Computed values

rhombohedral antimony triselenide, neutral vacant Se site (VSe), Se-rich growth conditions, 6c site at fractional coordinates (0, 0, 0.22); r²SCAN+rVV10; ΔEf 1.59 eV
In4Ga in P4/nbm, neutral Ga vacancy, Ga-rich; DFT-r2SCAN; ΔEf 0.19 eV
Sr2Pd in Pnma, neutral Sr vacancy, site 4c at 0.02 0.25 0.17, Sr-rich; DFT-r2SCAN; ΔEf 0.53 eV
SrPt2ZnAl in I-4m2, neutral Zn vacancy, Zn-rich; DFT-r2SCAN; ΔEf 1.61 eV
L12 Mn₃Ir, neutral vacant Ir site (VIr), iridium-rich environment; DFT-r2SCAN; ΔEf 2.99 eV
Zn₄TeSe₂S in I4̄2m, neutral vacant Se site (VSe), selenium-rich environment; DFT-r2SCAN; ΔEf 3.89 eV
orthorhombic CaVO₃, neutral vacant O site (Va_O), Wyckoff position 8d at (0.22, 0.53, 0.7), in the O-rich limit; r²SCAN+U; ΔEf 3.73 eV
NaFe₃(SO₄)₂(OH)₆ in C2, neutral vacant Na site (VNa), sodium-rich environment; r²SCAN+U; ΔEf 5.20 eV
YCo4B in P6/mmm, neutral Y vacancy, site 1a at 0 0 0, Y-rich; DFT-r2SCAN; ΔEf 3.45 eV
BaNd₂O₄ in Pnma, neutral vacant O site (VO), O-rich growth conditions, 4c site at fractional coordinates (0.38, 0.25, 0.52); DFT-r2SCAN; ΔEf 6.68 eV
Bi₂Ge₂Te₅ in R3m, neutral vacant Ge site (VGe), 3a position, fractional coordinates 0, 0, 0.59, germanium-rich environment; r²SCAN+rVV10; ΔEf -0.17 eV
SrSeO4 in P21/c, neutral Se vacancy, Se-rich; DFT-r2SCAN; ΔEf 6.37 eV
LaSc5Zn4 in P4/mmm, neutral La vacancy, La-rich; DFT-r2SCAN; ΔEf 1.55 eV
triclinic tungsten(VI) oxide, neutral vacant O site (VO), O-rich chemical potentials, position 2i, (x, y, z) = (0.28, 0.49, 0.99); DFT-r2SCAN; ΔEf 3.83 eV
CuPtF₆ in P1̄, neutral vacant Cu site (VCu), 1a position, fractional coordinates 0, 0, 0, copper-rich environment; DFT-r2SCAN; ΔEf 4.50 eV
BaFe₄O₇ in P6₃/m, neutral vacant O site (VO), 2a position, fractional coordinates 0, 0, 0.25, oxygen-rich environment; r²SCAN+U; ΔEf 3.90 eV